* Sc2Zn [I4/mmm]: isotropic Eliashberg theory in r²SCAN isotropic Eliashberg Tc (r2SCAN, SOC-corrected where applicable) 0.4 K
* Cu7Ag [P4/mmm], spin-orbit: if heavy: isotropic Eliashberg theory in r²SCAN isotropic Eliashberg Tc (r2SCAN, SOC-corrected where applicable) 0.0 K
* Ba4O3 [R-3m]: isotropic Eliashberg theory in r²SCAN isotropic Eliashberg Tc (r2SCAN, SOC-corrected where applicable) 0.1 K
* Li3Sc5O8 [R-3m]: isotropic Eliashberg theory in r²SCAN isotropic Eliashberg Tc (r2SCAN, SOC-corrected where applicable) 3.5 K
* Sc5Sb3Te2 [Immm], spin-orbit: if heavy: Eliashberg theory (on r²SCAN's linear response, with PBEsol's spin-orbit correction) isotropic Eliashberg Tc (r2SCAN, SOC-corrected where applicable) 0.0 K, r2SCAN superconducting critical temperature from the anisotropic Eliashberg equations with any spin–orbit coupling (SOC) correction applied 0.0 K, r2SCAN e-ph coupling parameter λ (incl. SOC correction, if any) 0.26, logarithmic average phonon frequency ω_log in r2SCAN, including any spin-orbit correction 16.5 meV, electronic heat capacity coefficient calculated with r2SCAN, after any correction for spin-orbit interaction 12.58 mJ/(mol K²), product λ⟨ω²⟩ of EPC constant and mean square phonon frequency 94.6 meV²
* Li3Sc5Se8 [R-3m]: isotropic Eliashberg theory in r²SCAN isotropic Eliashberg Tc (r2SCAN, SOC-corrected where applicable) 0.0 K
* tetrapalladium sulfide [P-421c]: isotropic Eliashberg theory in r²SCAN isotropic Eliashberg Tc (r2SCAN, SOC-corrected where applicable) 0.1 K
* La2PtGa [Amm2], spin-orbit: if heavy: Eliashberg theory (on r²SCAN's linear response, with PBEsol's spin-orbit correction) isotropic Eliashberg Tc (r2SCAN, SOC-corrected where applicable) 5.1 K, r2SCAN superconducting critical temperature from the anisotropic Eliashberg equations with any spin–orbit coupling (SOC) correction applied 5.4 K, r2SCAN e-ph coupling parameter λ (incl. SOC correction, if any) 1.03, logarithmic average phonon frequency ω_log in r2SCAN, including any spin-orbit correction 7.2 meV, electronic heat capacity coefficient calculated with r2SCAN, after any correction for spin-orbit interaction 18.75 mJ/(mol K²), London magnetic penetration depth of the defect-free crystal (r2SCAN plus any SOC correction) 86 nm
* TiGaAl2 [P4/mmm], spin-orbit: if heavy: isotropic Eliashberg theory in r²SCAN isotropic Eliashberg Tc (r2SCAN, SOC-corrected where applicable) 0.6 K
* Zr2Cd3 [I4/mmm], spin-orbit: if heavy: isotropic Eliashberg theory in r²SCAN isotropic Eliashberg Tc (r2SCAN, SOC-corrected where applicable) 2.3 K
* BaRh2Zn3 [Cmcm]: isotropic Eliashberg theory in r²SCAN isotropic Eliashberg Tc (r2SCAN, SOC-corrected where applicable) 0.2 K
* V3Mo2Ru [Cmmm]: isotropic Eliashberg theory in r²SCAN isotropic Eliashberg Tc (r2SCAN, SOC-corrected where applicable) 0.0 K